DFT results

Mn<sub>4</sub>NiAuN<sub>2</sub> (P-6m2, #187) / SevenNet-0 (machine-learned potential) (remark: without LO-TO splitting) / highest optical phonon frequency at Γ 358 cm⁻¹